Q: What does harmonic transition-state theory on rev-vdW-DF2 give for the surface step CH3C* + O* → CH2C* + OH* on the (111) face of rhodium (remark: this method missed its lab check on barriers)?
A: The log10(kf/s⁻¹) at 200 °C, per site at unit coverages is -1.3, the log10(kf/s⁻¹) at 300 °C, per site at unit coverages is 1.1, the log10(kf/s⁻¹) at 400 °C, per site at unit coverages is 2.9 and the log10 of the reverse rate constant in s⁻¹ at 300 °C, per site at unit coverages is 5.7.

Task: estimate the RPBE on rescaled rev-vdW-DF2 geometries result for B_Si in C54-TiSi2(131) (Si/Ti termination, site depth 2.8 Å) (axes chosen so that a < b < c) (remark: the same calculation in rev-vdW-DF2 missed its lab check on pure metals).
Answer: substitutional incorporation energy (B source: gaseous BH3 minus 3/2 H2, Si sink: crystalline Si) 0.65 eV and E_segr from a like site at 4.6 Å depth to this site (negative if exothermic) -0.21 eV

Task: estimate the optB88-vdW//r2SCAN+rVV10 result for the reaction O-H* + SiMe3(NMe2) → O-SiMe3* + HNMe2 (SiMe3(NMe2) = (dimethylamino)trimethylsilane) on disordered RuO2 layer on Ru(0001), with 3.8 OH per nm² (a model of ruthenium's native oxide) (1.57 nm² cell) (remark: r2SCAN+rVV10 missed its lab check on barriers; a structure isn't fully relaxed; its electronic state is in doubt; one patch of a glass that a learned potential made; other bonds change too).
Answer: saddle-point energy relative to the isolated reactants -0.64 eV

Task: estimate the r²SCAN result for an extra In atom in amorphous fluorosilicate glass (SiOF) with 7% F (charge state q = +1, lowest-energy site per supercell, averaged over supercells) (remark: the glass is a bond-switching model).
Answer: Bader charge of In 0.95 e and N↑ − N↓ 0 Bohr magnetons

Q: What does DLPNO-CCSD(T)/CBS//B3LYP-D4 plus ωB97M-V/SMD solvation give for the aqueous reaction with reactants HCl and Ge(OH)3(NHGeH3) and products GeH3(NH2) and GeCl(OH)3 (undissociated species, c = 1 mol/L, pure H2O as implicit solvent only) (remark: checked against only a few measurements)?
A: The change in Gibbs energy on reaction at 25 °C is -37.8 kJ/mol.

Task: estimate the rev-vdW-DF2 result for Ti on W's site beside O on Se's site in free-standing monolayer 2H-WSe2 (remark: not checked against measurements).
Answer: binding energy for neutral pair from neutral constituents (> 0 is attractive) 0.38 eV

Task: estimate the PBEsol result for W(110) under 3% of biaxial tension.
Answer: electron work function 4.80 eV

Q: What does DD-RSH-CAM give for Ni_Li in ferroelectric lithium niobate?
A: The nearest-neighbour Ni–O distance, charge state +3 is 2.02 angstrom, the off-centre displacement of the Ni atom at charge +3 is 0.07 angstrom, the nearest-neighbour Ni–O distance, charge state +2 is 1.96 angstrom, the off-centre displacement of the Ni atom at charge +2 is 0.15 angstrom, the nearest-neighbour Ni–O distance, charge state +1 is 2.08 angstrom and the off-centre displacement of the Ni atom at charge +1 is 0.15 angstrom.

Task: estimate the ωB97M-V//ωB97X-D3(BJ) result for the gas-phase dissociative electron attachment e⁻ + Ir(Me-amd)(C2H4) → Ir(Me-amd)⁻ (rearranged) + C2H4 (Me-amd: N,N'-dimethylacetamidinato) (remark: not checked against measurements; includes a large, rough spin-orbit shift).
Answer: thermochemical threshold at 0 K 1.73 eV

Task: estimate the ωB97X-D3(BJ) result for the transition state of the gas-phase reaction Hf(MeCp)2(CH3)2 + Si(OH)(NH2)3 → Hf(OSi(NH2)3)(MeCp)(CH3)2 + MeCpH (singlet path; second reactant: a molecular model of a silanol on nitride; surface modeled: silicon nitride; MeCpH: 1-methylcyclopentadiene).
Answer: r(Hf–C) for the bond being broken 2.66 angstrom, Mayer bond order of the scissile hafnium–carbon bond 0.64, r(H–O) for the bond being broken 1.24 angstrom, Mayer bond order of the scissile hydrogen–oxygen bond 0.36, distance between the Hf and O atoms of the bond being made 2.12 angstrom and Hf–O Mayer bond order (forming bond) 0.56

Task: estimate the LAK on r2SCAN geometries result for an O atom (bonded to 4 In; to 3 In without the defect; 3.41 Å from the defect) at an O vacancy holding two H (charge +2; as one H on metal and a hydroxyl; the missing O was bonded to 3 In; nearest metals In at 2.1 Å, In at 2.1 Å, In at 2.3 Å, In at 3.4 Å and In at 3.6 Å) in amorphous In-Zn oxide (In:Zn = 5:1) (remark: such values missed their lab check; a learned potential made the glass; includes a lasting rearrangement of the glass).
Answer: ¹⁷O quadrupolar coupling constant C_Q 4.22 MHz

Q: What does HSE06 ΔSCF on r2SCAN geometries give for a nearest-neighbor P_Ge–V_Ge pair in diamond-cubic germanium (at the measured lattice, charge -3, atom: Ge with 5 Ge at 2.50 to 3.22 Å, 2.0 Å from the defect) (remark: such values missed their lab check; one k-point can split like atoms by about 0.3 eV)?
A: The Ge 2p binding energy shift with respect to the pristine bulk is -1.24 eV.